PBE+SOC run on purple plague (AuAl2), +0.8% biaxial strain in the (110) plane finished: D(E) averaged from about 0.2 eV below to about 0.2 eV above EF = 0.287 states/eV per atom, mean Fermi velocity ⟨vF⟩ = 10.26 10⁵ m/s
PET-MAD-S 1.6 (machine-learned potential) run on beryllium zinc sulfide BeZnS2 (space group P3m1, trigonal) finished: bulk elastic modulus = 83 GPa
PW91 run on rock-salt magnesium selenide, at 6 GPa finished: cell volume per atom = 19 Å^3/atom
HSE06@PBE run on rock-salt lithium bromide finished: calculated energy band gap = 6.3 eV; vs observed: band gap 7.6 eV (NaCl structure)
PET-OMAD-S (machine-learned potential) run on yttrium nickel silicide YNi2Si2 (space group I4/mmm, tetragonal) (remark: without LO-TO splitting) finished: maximum zone-center phonon frequency (no LO-TO splitting) = 381 cm⁻¹
r2SCAN run on TaMo2CN2 (space group P-6m2, hexagonal) finished: cell volume per atom = 10 Å^3/atom
PBEsol run on 3R-silver indium oxide (remark: doubtful: the gap is so narrow that the bands may be inverted) finished: harmonic mean of the directional hole effective masses = 1.154 m₀
r2SCAN run on tungsten niobium carbide WNbC2 (space group P-6m2, hexagonal) finished: D(E) averaged from about 0.2 eV below to about 0.2 eV above EF = 0.492 states/eV per atom, mean Fermi velocity ⟨vF⟩ = 3.796 10⁵ m/s, intraband plasma frequency ωp (isotropic average) = 4.489 eV, basal-plane Drude plasma energy ħω_p = 5.229 eV, bare c-axis plasma frequency ωp,c = 2.405 eV, directionally averaged resistivity–mean free path product = 11.03 10⁻¹⁶ Ω m²